Simulation summary

- hexagonal La2Ta3Nb3O18 in P-6, no. 174: r2SCAN meta-GGA density 5.05 g/cc, signed distance to the hull of all other phases (positive above) 293 meV per atom, cohesive energy (E_coh) 6.87 eV atom⁻¹